We ran mBEEF on a neutral Sc-on-Pt antisite (5-fold site) in La2ScPt3Si4 (P-4m2) (30-atom cell) and found that its density of states within about 0.4 eV of the Fermi level is 0.393 states/eV per atom.
When Si_As (next to 3 Al and 1 In) in rhombohedral Al2 As1 In2 P3 (#160) (on 1 of 6 sublattice sites) is calculated with PBEsol, the calculated widest gap near the Fermi level is 0.950 eV and the calculated gap between filled and empty levels is 0.000 eV.
We ran r2SCAN+rVV10 on triclinic Cl2 Ge2 O2 Zn1 (#2) and found that its mean electron effective mass is 0.64 m_e.
We ran r2SCAN on Mn_Cu in cubic Ag1 Al6 Cu1 (#225) (on 1 of 4 sublattice sites) and found that its lattice constant a is 7.942 Å, its mean distance from the doped site to its 12 nearest neighbours is 2.809 Å and its change in volume per atom is 0.240 %.
We ran r2SCAN+D3(BJ)-ATM on monoclinic Sb5 Sc6 Se1 (#12) and found that its volume is 24.2 Å³/atom.
We ran r2SCAN on the (11-20) surface of CaVGe3 (P63/mmc) (12.3 Å film) and found that its mean distance to the nearest neighbour is 2.598 Å, its distance between the film's outermost nuclei is 11.91 Å and its shortest distance between two atoms is 2.435 Å.
When Si_Ge in rhombohedral Ge2 Mg3 O8 Zn1 (#166) (on 1 of 4 sublattice sites) is calculated with HSE06 (remark: doubtful: it includes the strain energy of another functional's geometry), the substitution energy is -3.04 eV.
We ran r2SCAN on V_Se^× in tetragonal Cu1 Mn1 Se2 Tl1 (#119) (periodic cell with 25 atoms) (remark: not the ground state) and found that its mean outward shift of the defect site's first shell of neighbours is -0.190 Å and its largest shift of a host atom is 0.400 Å.
We ran r2SCAN on Cl_O in rhombohedral I1 La1 Na2 O6 (#148) (on 1 of 18 sublattice sites) and found that its substitution energy is 1.22 eV.
When the (110) surface of tetragonal Fe1 Hf1 Mg1 Sc1 (#99) (d_slab = 8.6 Å) is calculated with r2SCAN, the surface energy is 1.43 J/m2.
When the (100) surface of LaRuIrGa2 (I-4m2) (4.4 Å film) is calculated with PBEsol, the work function is 3.96 eV.
We ran HSEsol on the (100) surface of La4GeSb (P21/m) (12.2 Å film) and found that its work function is 2.38 eV.
When a neutral Pt-on-Ge antisite (site 1 of 3) in Ti4Pt4Ge3Si (Cm) (36-atom cell) is calculated with r2SCAN (remark: doubtful), the net spin moment of the cell is 2 μB.
We ran PBEsol on Sb_Bi in rhombohedral bismuth ferrite (BiFeO3) (#148) (on 1 of 8 sublattice sites) and found that its substitution energy is -0.44 eV.
We ran r2SCAN on V_Fe^× in cubic Fe1 I1 K2 O6 (#225) (periodic cell with 40 atoms) (remark: not the ground state) and found that its mean outward shift of the defect site's first shell of neighbours is 0.078 Å and its largest shift of a host atom is 0.078 Å.
We ran r2SCAN on V_O^× (site 3 of 6) in rhombohedral Ga2 Mg3 O6 (#160) (periodic cell with 33 atoms) and found that its mean outward shift of the defect site's first shell of neighbours is -0.166 Å and its largest shift of a host atom is 0.166 Å.